Calculated properties

crystal & space group & functional & calculated VBM–CBM gap [eV] \\
\hline
HgC₄N₃H₅Cl₂ & P2₁/m, no. 11 & HSE06 & 3.74 \\
C₅H₉N₉ & P2₁/m, no. 11 & HSE06 & 4.37 \\